Calculated properties

At the hybrid DFT (HSE06) level, a Rh-for-Hf substitution (RhHf) in HZO (Pc, no. 7) (an ordered alloy, in its lowest form at each charge) (remark: the supercell may bias an open shell's anisotropy; not checked against measurements) shows a formation energy change ΔE_form of the defect in charge state 0 for a -1.5% hydrostatic change in cell volume of -17 meV, a formation energy change ΔE_form of the defect in charge state 0 for a +1.5% hydrostatic change in cell volume of 4 meV, a ΔE_form (-2% biaxial strain, (001) plane, q = 0) of -57 meV, a ΔE_form (+2% biaxial strain, (001) plane, q = 0) of -37 meV, a strain-induced shift in formation energy for charge state q = 0, uniaxial stress along [100], ε = -1% of 21 meV and a strain-induced shift in formation energy for charge state q = 0, uniaxial stress along [100], ε = +1% of -35 meV.
At the r2SCAN+rVV10 level, HfCl4 adsorbed on a full inhibitor layer of benzaldehyde (bound by benzaldehyde → C7H5O* + ½ H2; 2.0 per nm²), less one molecule per cell, on bare W(110) (1.48 nm² cell) shows a shortest adsorbate–surface Cl–W distance (Cl of the adsorbate, W of the surface) of 2.55 Å, a shortest adsorbate–surface Hf–W distance (Hf of the adsorbate, W of the surface) of 2.70 Å, a Hf height of the precursor above the pristine layer's top heavy atom of 0.1 Å and a Bader charge of the adsorbate of -0.76 e.
At the ωB97M-V/SMD//B3LYP-D4 with 12 explicit outer waters and a learned potential's vibrations level, aqueous [In(OH)3(H2O)3] (oct, singlet) → [In(OH)3(H2O)2] (TBP, singlet) conversion (balanced by liquid water) (remark: not checked against measurements; unsure by about 10 kJ/mol) shows a standard-state Gibbs free energy change (25 °C) of 15.0 kJ/mol.
At the rev-vdW-DF2 level, Mo(110) under a methylated silica monolayer that faces it with 2 methyl groups and 2 hydroxyl groups per Si8O12 cell (a model of a low-k dielectric) (remark: not checked against measurements; an idealized interface) shows a work of adhesion of the interface of 0.217 J/m².
At the ωB97X-D3(BJ) level, gaseous SiMe3⁻ (singlet, anion of: trimethylsilyl radical) shows a net atomic charge of silicon in the Hirshfeld scheme of -0.18 e and a Hirshfeld charge q(CH3) of each methyl ligand of -0.27 e.
At the r2SCAN+rVV10 on rev-vdW-DF2 geometries level, an ordered monolayer of the thiol C11H24OS (R-SH → RS* + ½ H2, R = 11-hydroxyundecyl) on pristine Cu(111) (4.55 molecules per nm², 1 per cell) (remark: not checked against measurements; without the metal adatoms that real thiolates bind) shows a SAM formation energy per molecule vs the unfunctionalized surface and gas-phase precursor (negative if exothermic) of -2.28 eV.
At the r2SCAN ΔSCF on r2SCAN+rVV10 geometries level, a V atom (bonded to O and 3 Cl, and to O of the surface) of intact adsorbed VOCl3 on low-cristobalite SiO2 (101) facet terminated by single silanols at 4.9/nm² (coverage 0.61 per nm²) (remark: not checked against measurements; less sure for a transition metal in a compound) shows an initial-state part of the V 2p3/2 shift (relative to V bonded to O and 3 Cl in gaseous VOCl3) of 0.16 eV.
According to RPBE//r2SCAN+rVV10, the etch step Br2(g) → Br (near the surface, with no covalent bond to it) + Br (on its neighbour Si), with none of the surface's bonds parted, where Br isn't free, but shares its unpaired electron with Br, 2.9 Å away (the first reaction of Br2 near the Si-Si back bond of (*Si)2(*SiBr)SiBr) on Si(100)-(2×1):Br with one Br on each dimer atom (1.18 nm² cell) (remark: not checked against measurements) has an E_ads of the reactant prior to reaction (more negative = stronger binding) of 0.11 eV.